DFT results

anti-Th3P4-type Y4Sb3; r2SCAN+rVV10; average partial charge on yttrium by Bader partitioning 1.49 e; average partial charge on antimony by Bader partitioning -1.99 e
C3H11N11O3 in P-1; r2SCAN+rVV10; average partial charge on carbon by Bader partitioning 1.24 e; average partial charge on hydrogen by Bader partitioning 0.36 e; average partial charge on oxygen by Bader partitioning -0.60 e; average partial charge on nitrogen by Bader partitioning -0.53 e
C10H8ClMnN3O2 in P-1; r2SCAN+rVV10; average partial charge on manganese by Bader partitioning 1.49 e; average partial charge on carbon by Bader partitioning 0.39 e; average partial charge on oxygen by Bader partitioning -1.28 e; average partial charge on nitrogen by Bader partitioning -1.00 e; average partial charge on hydrogen by Bader partitioning 0.12 e; average partial charge on chlorine by Bader partitioning -0.74 e
Pt3Al5Si in C2/c, monoclinic; r2SCAN meta-GGA; average partial charge on platinum by Bader partitioning -3.59 e; average partial charge on aluminum by Bader partitioning 2.01 e; average partial charge on silicon by Bader partitioning 0.70 e
V2MoPt8 in C2/m; r2SCAN meta-GGA; average partial charge on vanadium by Bader partitioning 1.35 e; average partial charge on molybdenum by Bader partitioning 1.28 e; average partial charge on platinum by Bader partitioning -0.50 e
TaFeAs in F-43m, cubic; r2SCAN meta-GGA; average partial charge on tantalum by Bader partitioning 1.30 e; average partial charge on iron by Bader partitioning -0.54 e; average partial charge on arsenic by Bader partitioning -0.76 e
Rh3B2 in Fdd2, orthorhombic; r2SCAN meta-GGA; average partial charge on rhodium by Bader partitioning -0.13 e; average partial charge on boron by Bader partitioning 0.19 e
Ta2NbTe4Se2 in P3m1, trigonal; r2SCAN+rVV10; average partial charge on tantalum by Bader partitioning 1.27 e; average partial charge on niobium by Bader partitioning 1.57 e; average partial charge on tellurium by Bader partitioning -0.62 e; average partial charge on selenium by Bader partitioning -0.81 e
Zr6AlTe2 in P-62m, hexagonal; r2SCAN meta-GGA; average partial charge on zirconium by Bader partitioning 0.83 e; average partial charge on aluminum by Bader partitioning -1.54 e; average partial charge on tellurium by Bader partitioning -1.72 e
MgAu14Zn in P4/mmm; r2SCAN meta-GGA; average partial charge on magnesium by Bader partitioning 1.65 e; average partial charge on gold by Bader partitioning -0.17 e; average partial charge on zinc by Bader partitioning 0.73 e
Cr3Se3S in Cm, monoclinic; r2SCAN meta-GGA; average partial charge on chromium by Bader partitioning 1.24 e; average partial charge on selenium by Bader partitioning -0.91 e; average partial charge on sulfur by Bader partitioning -1.00 e
C13H12S2 in P21212; r2SCAN+rVV10; average partial charge on carbon by Bader partitioning -0.07 e; average partial charge on hydrogen by Bader partitioning 0.06 e; average partial charge on sulfur by Bader partitioning 0.10 e
LaAgOTe in P4/nmm, tetragonal; r2SCAN meta-GGA; average partial charge on silver by Bader partitioning 0.16 e; average partial charge on lanthanum by Bader partitioning 2.03 e; average partial charge on oxygen by Bader partitioning -1.36 e; average partial charge on tellurium by Bader partitioning -0.83 e
Ca3NiAl3Sn2 in P-62m, hexagonal; r2SCAN meta-GGA; average partial charge on calcium by Bader partitioning 1.33 e; average partial charge on nickel by Bader partitioning -1.52 e; average partial charge on aluminum by Bader partitioning 0.36 e; average partial charge on tin by Bader partitioning -1.77 e
C15H12ClN5O in P21, monoclinic; r2SCAN+rVV10; average partial charge on carbon by Bader partitioning 0.22 e; average partial charge on hydrogen by Bader partitioning 0.12 e; average partial charge on oxygen by Bader partitioning -1.25 e; average partial charge on nitrogen by Bader partitioning -0.66 e; average partial charge on chlorine by Bader partitioning -0.25 e
SrRh2SiAs in I4mm, tetragonal; r2SCAN meta-GGA; average partial charge on strontium by Bader partitioning 1.40 e; average partial charge on rhodium by Bader partitioning -0.69 e; average partial charge on silicon by Bader partitioning 0.50 e; average partial charge on arsenic by Bader partitioning -0.52 e
C16H13Br2ClN2O3 in P21, monoclinic; r2SCAN+rVV10; average partial charge on carbon by Bader partitioning 0.32 e; average partial charge on hydrogen by Bader partitioning 0.11 e; average partial charge on oxygen by Bader partitioning -1.21 e; average partial charge on nitrogen by Bader partitioning -1.30 e; average partial charge on bromine by Bader partitioning -0.04 e; average partial charge on chlorine by Bader partitioning -0.23 e
Na2AgHgCl5 in Cmc21, orthorhombic; r2SCAN+rVV10; average partial charge on sodium by Bader partitioning 0.89 e; average partial charge on silver by Bader partitioning 0.60 e; average partial charge on mercury by Bader partitioning 0.92 e; average partial charge on chlorine by Bader partitioning -0.66 e
Mn2Pt9Zn in P4/mmm, tetragonal; r2SCAN meta-GGA; average partial charge on manganese by Bader partitioning 1.13 e; average partial charge on platinum by Bader partitioning -0.34 e; average partial charge on zinc by Bader partitioning 0.80 e
Au2NiAl in P4mm, tetragonal; r2SCAN meta-GGA; average partial charge on gold by Bader partitioning -0.57 e; average partial charge on nickel by Bader partitioning -0.84 e; average partial charge on aluminum by Bader partitioning 1.97 e
C6H12N2O6P2Zn2 in P21/c, monoclinic; r2SCAN+rVV10; average partial charge on nitrogen by Bader partitioning -1.09 e; average partial charge on hydrogen by Bader partitioning 0.06 e; average partial charge on zinc by Bader partitioning 1.35 e; average partial charge on carbon by Bader partitioning 0.08 e; average partial charge on phosphorus by Bader partitioning 3.68 e; average partial charge on oxygen by Bader partitioning -1.52 e
CsMnZr6I14 in Cmce; r2SCAN+rVV10; average partial charge on cesium by Bader partitioning 0.84 e; average partial charge on manganese by Bader partitioning -2.12 e; average partial charge on zirconium by Bader partitioning 1.62 e; average partial charge on iodine by Bader partitioning -0.60 e
VNi15Sb4 in P4/mmm, tetragonal; r2SCAN meta-GGA; average partial charge on vanadium by Bader partitioning 1.15 e; average partial charge on nickel by Bader partitioning -0.15 e; average partial charge on antimony by Bader partitioning 0.29 e
Fe6NiGe6 in Immm, orthorhombic; r2SCAN meta-GGA; average partial charge on iron by Bader partitioning 0.18 e; average partial charge on nickel by Bader partitioning 0.13 e; average partial charge on germanium by Bader partitioning -0.20 e
Sc3Fe2Si3 in Cmcm, orthorhombic; r2SCAN meta-GGA; average partial charge on scandium by Bader partitioning 1.54 e; average partial charge on iron by Bader partitioning -0.59 e; average partial charge on silicon by Bader partitioning -1.14 e
AgAu6Bi in P4/mmm, tetragonal; r2SCAN meta-GGA; average partial charge on silver by Bader partitioning 0.31 e; average partial charge on gold by Bader partitioning -0.18 e; average partial charge on bismuth by Bader partitioning 0.76 e
Na2BiAsTe4 in P2/m, monoclinic; r2SCAN+rVV10; average partial charge on sodium by Bader partitioning 0.84 e; average partial charge on bismuth by Bader partitioning 0.86 e; average partial charge on arsenic by Bader partitioning 0.35 e; average partial charge on tellurium by Bader partitioning -0.72 e
4H-NbSe2; r2SCAN+rVV10; average partial charge on niobium by Bader partitioning 1.53 e; average partial charge on selenium by Bader partitioning -0.76 e
V2Mn4Ga3 in P-3m1; r2SCAN meta-GGA; average partial charge on vanadium by Bader partitioning 0.60 e; average partial charge on manganese by Bader partitioning 0.05 e; average partial charge on gallium by Bader partitioning -0.47 e
NaAgSe in Pnma, orthorhombic; r2SCAN meta-GGA; average partial charge on sodium by Bader partitioning 0.85 e; average partial charge on silver by Bader partitioning 0.18 e; average partial charge on selenium by Bader partitioning -1.03 e
ordered BaMg0.2Zn0.8 in P4/mmm, tetragonal; r2SCAN meta-GGA; average partial charge on barium by Bader partitioning 1.01 e; average partial charge on magnesium by Bader partitioning -0.75 e; average partial charge on zinc by Bader partitioning -1.08 e
CuGaOS in P21/c; r2SCAN meta-GGA; average partial charge on copper by Bader partitioning 0.52 e; average partial charge on gallium by Bader partitioning 1.74 e; average partial charge on oxygen by Bader partitioning -1.32 e; average partial charge on sulfur by Bader partitioning -0.95 e